First-principles data

## γ-Ni31Si12
DFT-r2SCAN results
computed bandgap energy: 0.00 eV

## IrCuAs4 (P2/m)
r2SCAN+rVV10 results
computed bandgap energy: 0.00 eV

## La3Ge2N6 (I4/mmm)
DFT-r2SCAN results
computed bandgap energy: 0.00 eV

## barium bromate (Fdd2)
DFT-r2SCAN results
computed bandgap energy: 5.00 eV

## Rh2LaCaGe2 (P4/nmm)
DFT-r2SCAN results
computed bandgap energy: 0.00 eV

## sodium yttrium chloride (R-3)
r2SCAN+rVV10 results
computed bandgap energy: 5.85 eV

## marcasite-type iron diselenide
DFT-HSE06 results
computed bandgap energy: 1.58 eV
measured: band gap = 0.9 eV

## Pt2Ca5As (Cmcm)
DFT-r2SCAN results
computed bandgap energy: 0.00 eV